DFT results

the oxidative attack of H₂O₂ on the Si–Ge bond of the Si(GeH₃)₂(OH)–GeH₃ cluster model of SiGe in water (microsolvated by 3 additional H2O, c(etchant) = 1 mol/L, oxidation in multiple steps) was studied in r2SCAN-D4/SMD//B3LYP-D4 (remark: this method missed its lab check; ωB97M-V's barriers for Ge and SiGe are far above those from measured etch rates), where its Gibbs energy barrier at 25 °C (largest rise from the reactants or any minimum reached first) equals 64.2 kJ/mol and its log10 of the Eyring rate per bond in s⁻¹ (25 °C, 1 mol/L of etchant) equals 1.6. dissociative electron ionisation of an isolated WSCl₂ molecule into WSCl⁺, atomic chlorine and 2 outgoing electrons was studied in B2GP-PLYP-D3(BJ)//ωB97X-D3(BJ) (remark: not checked against measurements; a ground state's spin is unsure; spin-contaminated), where its thermochemical threshold energy at 0 K equals 12.79 eV. 1,2,4-triazole adsorbed on bare Cu2O(111) (adsorbed without dissociation, 0.81/nm²) was studied in ωB97M-V//r2SCAN+rVV10, where its adsorption energy (negative if bound) equals -2.09 eV. SiMe3(NHSiMe3) adsorbed on bare InP(110) (adsorbed without dissociation, 0.68/nm²) was studied in r2SCAN+rVV10, where its deformation energy of the surface equals 0.27 eV, its deformation energy of the adsorbate equals 0.52 eV, its interaction energy of the deformed adsorbate and surface equals -1.81 eV and its nonlocal dispersion term of the adsorption energy equals -0.62 eV. Within rev-vdW-DF2, the reaction RhO* → Rh* + O* on Rh(211) (remark: this method puts whole depositions too far uphill) is found to have a reaction energy (each species adsorbed separately) of 0.17 eV. Within HSE06, the point defect Alᵢ in ordered PbZr₀.₅Ti₀.₅O₃ in R3m (chemical potentials referenced to the elemental phases) (remark: not converged with the cell's size; a lower state may be missing; not checked against measurements) is found to have a formation energy with Fermi level at valence band top (charge +1) of -1.76 eV. Within HSE06 on r2SCAN geometries, a Zn atom (bonded to 4 O; 3.13 Å from the defect) at an O vacancy (charge 0; the missing O was bonded to 4 In; nearest metals In at 1.7 Å, In at 2.2 Å, In at 2.3 Å, In at 2.6 Å and Zn at 3.1 Å) in amorphous indium zinc oxide with an atomic In:Zn ratio of 1:1 (remark: such values missed their lab check; a learned potential made the glass; includes a lasting rearrangement of the glass) is found to have a quadrupole coupling C_Q of ⁶⁷Zn of 16.1 MHz. polar orthorhombic (Pca21) HfO₂ with Ti on 6.25% of the cation sites (biaxially strained (-3%) (001) film, single Hf₃₀Ti₂O₆₄ SQS, coherent polarization reversal through the tetragonal structure) was studied in PBEsol (remark: the same calculation in r2SCAN+rVV10 missed its lab check; the tetragonal structure is no minimum here, so the path may pass by others; real films switch at far lower fields), where its intrinsic coercive field from the path's steepest slope (forward) equals 21.2 MV/cm and its intrinsic coercive field from the path's steepest slope (backward) equals 21.3 MV/cm. One impact of a neutral 15 eV He atom on clean (100) surface of tungsten (normal incidence, impact parameters 1.87 Å to top-layer W and 0.60 Å to W at depth 1.5 Å, slab at 0 K, depth measured from the topmost host atom, positive inward) was studied in r2SCAN molecular dynamics (remark: one trajectory, not a mean), where its depth of the projectile (at 15.4 fs) equals 0.57 Å, its depth of the projectile (at 18 fs) equals 0.62 Å, its depth of the projectile (at 24.5 fs) equals 0.29 Å, its depth of the projectile (at 30.6 fs) equals -0.72 Å, its depth of the projectile (at 38.5 fs) equals -2.40 Å and its depth of the projectile (at 43.5 fs) equals -3.54 Å. Within r2SCAN, Co substituting for Si at the coincidence interface of B20 CoSi(001) with Ti(0001) (substituting for Si 1.6 Å from the interface plane, one antisite atom per 1.15 nm², matched at 6:15 surface cells, rotated by 0°, Ti strained by 3.4% and -0.5%) (remark: not checked against measurements; an idealized interface, with no sites tried inside the Ti; the partner has distorted; a lower structure may exist; the host has moments that may be an artifact; the interface was relaxed in a higher electronic state) is found to have a segregation energy from a substitutional site in bulk CoSi (negative if bound) of -0.69 eV. Within DD-PBE0 on HSE06 geometries, the Mg(Zn)–V(Zn) center in wurtzite zinc monoxide in P6₃mc (charge -1, spin 1/2, about Cs symmetry, nucleus: Zn with 4 O at 1.96 to 1.99 Å, 3.56 Å from the atom with the most spin, mean of 2 alike) (remark: the isotropic part lacks core polarization) is found to have an isotropic ⁶⁷Zn hyperfine coupling a of -1.03 MHz and an axial ⁶⁷Zn hyperfine coupling b (A∥ = a + 2b) of 0.08 MHz. Al migration by the vacancy mechanism in ZrN in Fm-3m (on N's site, paired with a vacancy of N) was studied in RPBE on r2SCAN geometries (remark: the same calculation in r2SCAN missed its lab check), where its activation energy of diffusion at a fixed vacancy concentration equals 2.21 eV. Within ωB97X-D3(BJ), gaseous InF3(py) (name: trifluoro(pyridine)indium) is found to have a zero-point energy of 2.644 eV. The reaction SiH2I2 → SiH2I* + I* on amorphous Si₃N₄ with surface densities of 4.3 NH₂ and 4.3 NH per nm² (supercell area 1.16 nm², p_gas = 10 Pa) was studied in transition-state theory on HSE06-D3(BJ)//r2SCAN+rVV10 (remark: r2SCAN+rVV10 missed its lab check on sticking probabilities; its edge-sharing tetrahedra may be unusually reactive; one patch of a glass that a learned potential made; the adsorbed molecule has a nearly broken bond; the slab has a lower form; with estimated vibrations), where its log10 of the rate constant of the reaction from the adsorbed state in s⁻¹ (250 °C) equals 2.1. Within BEEF-vdW on rev-vdW-DF2 geometries, an ordered monolayer of the alkene C8H7F9 (Si-H* + R-CH=CH2 → Si-CH2CH2R*, R = 1H,1H,2H,2H-perfluorohexyl) on dimerized Si(100)-(2×1) with each dimer atom's dangling bond saturated by one H (2.26 molecules per square nanometre, with 2 in the computational cell) (remark: not checked against measurements) is found to have a reaction energy per molecule (from the uncoated surface and the gas, negative if favourable) of -1.74 eV. Within rev-vdW-DF2, MoF2 adsorbed on Si-terminated hexagonal MoSi2(10-11) (remark: this method missed its lab check) is found to have a formation energy (against Mo(s), HF(g) and H2(g)) of -1.50 eV. Within a collision-limit estimate on ωB97M-V//PBE0-D3(BJ), the gas-phase reaction AsMe2(SMe) → AsMe2 + SMe (remark: not checked against measurements) is found to have a log10 of an upper bound on the high-pressure rate constant in s⁻¹ (200 °C) of -9.6, a log10 of an upper bound on the high-pressure rate constant in s⁻¹ (300 °C) of -4.8 and a log10 of an upper bound on the high-pressure rate constant in s⁻¹ (400 °C) of -1.4. An O atom (bonded to 3 In and 1 Ga; 3.65 Å from the defect) at interstitial H (charge +1; as a hydroxyl; nearest metals In at 2.7 Å, In at 2.7 Å, In at 2.8 Å, In at 3.2 Å and Ga at 3.4 Å) in amorphous In-Ga-Zn oxide (In:Ga:Zn = 2:1:1) was studied in LAK on r2SCAN geometries (remark: such values missed their lab check; a learned potential made the glass), where its quadrupole coupling C_Q of ¹⁷O equals 1.93 MHz. The reaction O-HfCl3* + NH3 → O-HfCl2(NH2)* + HCl (co-reactant's ligand exchange; following O-H* + HfCl4 → O-HfCl3* + HCl; the grafted Hf is bonded to one O and one OH of the surface) on silanol-terminated SiO₂(101) in the α-cristobalite structure, αOH = 4.9 OH/nm² (single silanols only) (in-plane supercell area 1.63 nm²) was studied in RPBE//r2SCAN+rVV10 (remark: not checked against measurements), where its adsorption energy before reaction (negative if bound) equals -0.74 eV, its reaction energy (from the separated reactants to the separated products) equals 0.78 eV, its reaction energy (from the separated reactants to the separated products, at the best site found) equals 0.73 eV, its reaction energy (from the separated reactants to the adsorbed products, before desorption) equals 0.74 eV and its desorption energy of the gaseous product equals 0.03 eV. Within r2SCAN-D4/SMD//B3LYP-D4, the H₃PO₄-aided reaction of Si(NHSiH₃)₃-NH₂ (SiN cluster model) with liquid water to break the Si-N bond (with 3 extra explicit water molecules and 1 M etchant, via an associative route) (remark: this method missed its lab check) is found to have a Gibbs energy of the product complex relative to the separated reactants (25 °C) of -72.6 kJ/mol. a cubic MgO (100) slab model (rock salt, Fm-3m, 7 cation layers, no substrate) (3×3 cell, bare, doped with 1 Ca for Mg per 79 Å² cell, dopants in the outermost cation layer) was studied in r2SCAN+rVV10 (remark: not checked against measurements), where its mean effective coordination number of Ca equals 4.7, its mean bond length of Ca equals 2.253 Å, its mean Bader charge of Ca equals 1.53 e and its mean change in the bond vectors far from the dopants equals 0.00 Å. Cu3Au-type TaIr₃ ((110)-oriented single crystal, current direction [001], completely diffuse boundary scattering at the surfaces) was studied in r2SCAN + a Boltzmann size-effect model (remark: not checked against measurements; its bulk resistivity comes from a calculation that missed its lab check), where its square-wire resistivity at 295 K (5 nm wide) equals 33.5 μΩ cm, its square-wire resistivity at 295 K (10 nm wide) equals 21.1 μΩ cm and its square-wire resistivity at 295 K (20 nm wide) equals 14.5 μΩ cm. the gas-phase dissociation InMe2(OCH2CF3)⁺ → InMe(OCH2CF3)⁺ + CH3 was studied in ωB97M-V//ωB97X-D3(BJ) (remark: not checked against measurements), where its dissociation energy at 0 K equals 0.61 eV. Within r2SCAN+rVV10, the reaction (O)2GaEt* + H2O → (O)2Ga(OH)* + C2H6 (co-reactant's ligand exchange; following O-H* + GaEt3 → O-GaEt2* + C2H6 and then O-H* + O-GaEt2* → (O)2GaEt* + C2H6; the grafted Ga is bonded to two O and two OH of the surface) on hydroxylated β-Ga2O3(010), with 5.8 terminal OH and 5.8 bridging OH per nm² (1.37 nm² cell) (remark: not checked against measurements) is found to have an adsorption energy before reaction (negative if bound) of -1.21 eV, a reaction energy (from the separated reactants to the separated products) of -0.51 eV, a reaction energy (from the separated reactants to the separated products, at the best site found) of -0.87 eV, a reaction energy (from the separated reactants to the adsorbed products, before desorption) of -0.90 eV and a desorption energy of the gaseous product of 0.39 eV.